r²SCAN predicts that Ca2RhNi3Sb4 (P-4m2) has a unit-cell parameter a of 4.447 angstrom and a cell length c of 10.16 angstrom.
r²SCAN gives W substituting for Zr (site 2 of 2) in Zr4NbC5 (I4/mmm) (12.5% W) a unit-cell parameter a of 3.270 angstrom, a cell length c of 23.09 angstrom, an avg. dopant–NN distance (6 neighbors) of 2.277 angstrom and an atomic volume change ΔΩ/Ω0 of -2.542 %.
r²SCAN predicts that W2C (P-31m) has a unit-cell parameter a of 5.234 angstrom and a cell length c of 4.748 angstrom. When W2C (P-31m) is measured, a = 5.184, c = 4.721 Å (ε-Fe2N type, powder, quenched from 2370-2670 K, neutron diffraction).
r²SCAN predicts that Al_Si in MgLaRhSi2 (I-4m2) (1 in 10) has a unit-cell parameter a of 4.181 angstrom, a cell length c of 10.91 angstrom, an avg. dopant–NN distance (5 neighbors) of 2.590 angstrom and an atomic volume change ΔΩ/Ω0 of 1.073 %.
r²SCAN gives Ga substituting for As in SrFe2PAs (I4mm) (1 in 5) a unit-cell parameter a of 3.880 angstrom, a cell length c of 11.31 angstrom, an avg. dopant–NN distance (4 neighbors) of 2.341 angstrom and an atomic volume change ΔΩ/Ω0 of -0.570 %.
GGA-PBEsol predicts that In substituting for Si in BaUSi2O8 (Cmcm) (1 in 4) has a unit-cell parameter a of 5.643 angstrom, a length of lattice vector b of 17.61 angstrom, a cell length c of 7.705 angstrom, an avg. dopant–NN distance (4 neighbors) of 2.026 angstrom and an atomic volume change ΔΩ/Ω0 of 6.324 %.
r²SCAN predicts that Co_Cr in alpha-Cr (1 in 32) (remark: doubtful) has a unit-cell parameter a of 2.955 angstrom, an avg. dopant–NN distance (8 neighbors) of 2.553 angstrom and an atomic volume change ΔΩ/Ω0 of 14.00 %.
r²SCAN gives P_Sb in CdSb2 (P-3m1) (1 in 18) a unit-cell parameter a of 4.165 angstrom, a cell length c of 5.540 angstrom, an avg. dopant–NN distance (6 neighbors) of 2.837 angstrom and an atomic volume change ΔΩ/Ω0 of -1.770 %.
r²SCAN predicts that YScCu2 (P4/mmm) has a unit-cell parameter a of 3.329 angstrom, a cell length c of 6.770 angstrom, a mass density of 5.776 g/cm3, a mean NN distance of 2.839 angstrom and a minimum atomic pair distance r_min of 2.773 angstrom.
r²SCAN gives a vanadium dopant on a Hf site in a sheet of HfTaS2Se2 (1 in 6) a unit-cell parameter a of 3.558 angstrom, a length of lattice vector b of 6.207 angstrom, a separation of the outermost nuclei along the surface normal of 3.141 angstrom, an avg. dopant–NN distance (6 neighbors) of 2.558 angstrom and a relative change in area per atom of 0.100 %.
r²SCAN predicts that TiAl3N4 (I4/mmm) has a unit-cell parameter a of 4.106 angstrom and a cell length c of 8.228 angstrom.
r²SCAN predicts that Pb_Zr in Zr3O (R-3c) (1 in 24) has a unit-cell parameter a of 5.658 angstrom, a cell length c of 15.60 angstrom, an avg. dopant–NN distance (2 neighbors) of 2.717 angstrom and an atomic volume change ΔΩ/Ω0 of 0.636 %.